Calculated properties

At the rev-vdW-DF2 level, atomic O adsorbed on Ru(10-15) precovered with 8.9 O per nm² (1.69 nm² cell) (remark: the layer rearranges into a lower form than its reference; the search may have missed a lower arrangement of the layer) shows a d_min(O–Ru), adsorbate O to surface Ru of 1.97 angstrom.